Calculated properties

Zn2Hg3STe4 [R3m] by Stillinger-Weber (force field) -> average volume per atom 29.3 Å³ per atom
PtHfO4 [I41md] by SevenNet-0+D3(BJ) (machine-learned potential) -> ΔH_f -2.02 eV/atom